We ran r2SCAN on a neutral Rh vacancy (site 3 of 3) in La2Rh4AlGe3 in P-4m2 (30-atom cell) and found that its average nearest-neighbor outward relaxation at the defect site is -0.076 angstrom and its greatest distance moved by any host atom is 0.164 angstrom.
We ran r2SCAN on neutral silver on the scandium site in AgNiSc2 in P4/mmm (periodic cell with 32 atoms) and found that its average nearest-neighbor outward relaxation at the defect site is 0.003 angstrom and its greatest distance moved by any host atom is 0.328 angstrom.
When a neutral platinum vacancy (10-fold site) in Zn6Pt4La in P-6m2 (periodic cell with 33 atoms) is calculated with r2SCAN, the average nearest-neighbor outward relaxation at the defect site is 0.005 angstrom and the greatest distance moved by any host atom is 0.097 angstrom.
We ran r2SCAN on a neutral vanadium vacancy (next to 8 V) in IrV3 in Fm-3m (periodic cell with 32 atoms) and found that its average nearest-neighbor outward relaxation at the defect site is -0.037 angstrom and its greatest distance moved by any host atom is 0.037 angstrom.
We ran r2SCAN+rVV10 on a neutral Ge vacancy (site 2 of 2) in SnGe2Te3 in P3m1 (24-atom cell) and found that its average nearest-neighbor outward relaxation at the defect site is 0.020 angstrom and its greatest distance moved by any host atom is 0.372 angstrom.
When a neutral fluorine vacancy (site 1 of 2) in Nb2F5 in Im-3m (periodic cell with 42 atoms) is calculated with r2SCAN, the average nearest-neighbor outward relaxation at the defect site is 0.075 angstrom and the greatest distance moved by any host atom is 0.075 angstrom.
When a neutral niobium vacancy (next to 2 Nb and 6 Ru) in RuNb2 in P-3m1 (periodic cell with 54 atoms) is calculated with r2SCAN, the average nearest-neighbor outward relaxation at the defect site is 0.015 angstrom and the greatest distance moved by any host atom is 0.089 angstrom.
We ran r2SCAN on neutral palladium on the scandium site in PdSc2Mg2 in I4/mmm (periodic cell with 25 atoms) and found that its average nearest-neighbor outward relaxation at the defect site is 0.330 angstrom and its greatest distance moved by any host atom is 0.884 angstrom.
When neutral cadmium on the indium site (6-fold site) in In2Cd3GeO8 in Cm (periodic cell with 28 atoms) is calculated with PBEsol, the average nearest-neighbor outward relaxation at the defect site is 0.116 angstrom and the greatest distance moved by any host atom is 0.493 angstrom.
When a neutral tellurium vacancy (site 1 of 4) in ordered Hf0.5Zr0.5SeTe in Pm (periodic cell with 24 atoms) is calculated with r2SCAN+D3(BJ), the average nearest-neighbor outward relaxation at the defect site is 0.312 angstrom and the greatest distance moved by any host atom is 0.426 angstrom.
We ran r2SCAN on neutral nickel on the aluminum site (next to 6 Ni) in Al2Ni3PdZr2 in P3m1 (periodic cell with 32 atoms) and found that its average nearest-neighbor outward relaxation at the defect site is -0.006 angstrom and its greatest distance moved by any host atom is 0.088 angstrom.
When a neutral scandium vacancy (site 2 of 3) in Pt4IrSc5 in P4/mmm (periodic cell with 40 atoms) is calculated with r2SCAN, the average nearest-neighbor outward relaxation at the defect site is 0.030 angstrom and the greatest distance moved by any host atom is 0.239 angstrom.
We ran PBEsol on a neutral Bi vacancy (site 3 of 4) in CdGa4Bi4S in Cm (30-atom cell) and found that its average nearest-neighbor outward relaxation at the defect site is -0.872 angstrom and its greatest distance moved by any host atom is 3.016 angstrom.
When neutral niobium on the tantalum site in PdNbTa in P4/nmm (periodic cell with 24 atoms) is calculated with r2SCAN, the average nearest-neighbor outward relaxation at the defect site is 0.002 angstrom and the greatest distance moved by any host atom is 0.008 angstrom.
When neutral chromium on the platinum site (next to 4 Hf and 8 Pt) in Pt6CrHf in P4/mmm (periodic cell with 32 atoms) is calculated with r2SCAN, the average nearest-neighbor outward relaxation at the defect site is -0.016 angstrom and the greatest distance moved by any host atom is 0.061 angstrom.
We ran PBEsol on a neutral Se-on-S antisite (next to 4 Pb and 2 Sn) in Pb6SnS3Se4 in P1 (28-atom cell) and found that its average nearest-neighbor outward relaxation at the defect site is 0.057 angstrom and its greatest distance moved by any host atom is 0.073 angstrom.
When a neutral tin vacancy in Sn3AgZr5 in P63/mcm (periodic cell with 36 atoms) is calculated with r2SCAN, the average nearest-neighbor outward relaxation at the defect site is -0.240 angstrom and the greatest distance moved by any host atom is 0.891 angstrom.
We ran r2SCAN on a neutral indium vacancy (site 6 of 6) in In6P2As3Sb in P1 (periodic cell with 24 atoms) and found that its average nearest-neighbor outward relaxation at the defect site is -0.210 angstrom and its greatest distance moved by any host atom is 0.323 angstrom.
We ran r2SCAN on a neutral tin vacancy (site 2 of 2) in ordered Sn0.8Ge0.2Te in C2/m (periodic cell with 30 atoms) and found that its average nearest-neighbor outward relaxation at the defect site is -0.001 angstrom and its greatest distance moved by any host atom is 0.302 angstrom.
When a neutral aluminum vacancy in ordered In0.75Al0.25As0.5Sb0.5 in P1 (periodic cell with 32 atoms) is calculated with r2SCAN, the average nearest-neighbor outward relaxation at the defect site is -0.149 angstrom and the greatest distance moved by any host atom is 0.358 angstrom.
We ran r2SCAN on a neutral Ca vacancy in SrCaTe4 in P4/nbm (24-atom cell) and found that its average nearest-neighbor outward relaxation at the defect site is 0.019 angstrom and its greatest distance moved by any host atom is 0.182 angstrom.
We ran PBEsol on a neutral iron vacancy in PtCo2Fe in P4mm (periodic cell with 32 atoms) and found that its average nearest-neighbor outward relaxation at the defect site is -0.030 angstrom and its greatest distance moved by any host atom is 0.069 angstrom.
We ran r2SCAN+D3(BJ) on a neutral tin vacancy (site 1 of 3) in Sn3TiS5Se3 in P1 (periodic cell with 24 atoms) and found that its average nearest-neighbor outward relaxation at the defect site is -0.209 angstrom and its greatest distance moved by any host atom is 1.186 angstrom.
When a neutral silicon vacancy (site 1 of 9) in ordered Ge0.4375Si0.5625 in Cm (periodic cell with 48 atoms) is calculated with r2SCAN, the average nearest-neighbor outward relaxation at the defect site is -0.178 angstrom and the greatest distance moved by any host atom is 0.354 angstrom.
We ran r2SCAN on a neutral nitrogen vacancy (next to 1 Sc and 5 Y) in GaSc2Y3N6 in Cm (periodic cell with 36 atoms) and found that its average nearest-neighbor outward relaxation at the defect site is 0.078 angstrom and its greatest distance moved by any host atom is 0.121 angstrom.
We ran r2SCAN on a neutral silver vacancy in Ag2PO4 in I4/mmm (periodic cell with 28 atoms) and found that its average nearest-neighbor outward relaxation at the defect site is 0.135 angstrom and its greatest distance moved by any host atom is 0.170 angstrom.
We ran r2SCAN on a neutral indium vacancy (site 2 of 8) in ordered InAs0.375Sb0.625 in R3m (periodic cell with 48 atoms) and found that its average nearest-neighbor outward relaxation at the defect site is -0.451 angstrom and its greatest distance moved by any host atom is 0.466 angstrom.
When a neutral Pd vacancy (site 3 of 3) in Sr2Pd4GeAs3 in P-4m2 (30-atom cell) is calculated with r2SCAN, the average nearest-neighbor outward relaxation at the defect site is -0.059 angstrom and the greatest distance moved by any host atom is 0.158 angstrom.
When neutral tantalum on the titanium site in Co4Ir2TaTi in Pmm2 (periodic cell with 32 atoms) is calculated with r2SCAN, the average nearest-neighbor outward relaxation at the defect site is 0.014 angstrom and the greatest distance moved by any host atom is 0.025 angstrom.
When a neutral cobalt vacancy (next to 8 Co and 4 Nb) in Co9NbTaTi in P4mm (periodic cell with 48 atoms) is calculated with PBEsol, the average nearest-neighbor outward relaxation at the defect site is -0.015 angstrom and the greatest distance moved by any host atom is 0.078 angstrom.
We ran r2SCAN on a neutral calcium vacancy in MgCaF4 in C2/c (periodic cell with 24 atoms) and found that its average nearest-neighbor outward relaxation at the defect site is 0.176 angstrom and its greatest distance moved by any host atom is 0.475 angstrom.
We ran r2SCAN on neutral magnesium on the tantalum site in Ru2TaMg in Fm-3m (periodic cell with 32 atoms) and found that its average nearest-neighbor outward relaxation at the defect site is 0.033 angstrom and its greatest distance moved by any host atom is 0.033 angstrom.